We ran PET-OMAD-S (machine-learned potential) on PbCaSSe in R3m and found that its C44 is 41.38 GPa, its VRH Poisson's ratio is 0.269, its longitudinal sound velocity vl (polycrystalline) is 3.901 km s⁻¹, its S-wave velocity of the polycrystalline material is 2.192 km s⁻¹ and its θD from the mean sound velocity is 246.2 K.
When CdTiTeO6 in P312 is calculated with r²SCAN, the conduction-band effective mass is 0.52 m0.
When orthorhombic tridymite (SiO2) in C2221 ((100) biaxial strain, ε = +2%) is calculated with PET-OMAD-S+D3(BJ) (machine-learned potential), the E_strain is 3.131 meV/atom and the mean in-plane stress σ∥ (positive = tensile) is 1.690 GPa.
We ran HSE06 on ordered CdSe0.6Te0.4 in Imm2 (+1.6% biaxial (010) strain at constant perpendicular cell length) and found that its mean nearest-neighbour (NN) spacing is 2.723 Å, its smallest first-neighbour distance of cadmium is 2.689 Å and its maximum first-shell Cd–neighbour separation r_max is 2.863 Å.
We ran r2SCAN+rVV10 on Pt2YBa in Amm2 and found that its calculated electronic band gap is 0.00 eV.
We ran vdW-DF-cx on MnAuCaSi2 in I-4m2 and found that its average volume per atom is 17.8 A^3/atom.
When CaC2N2Se2 in C2/c is calculated with GLLB-SC, the calculated electronic band gap is 4.96 eV.
When ZnBeI2Br2 in C2 is calculated with LAK (remark: doubtful: it includes the strain energy of another functional's geometry), the formation energy from the elements is -1.04 eV/atom.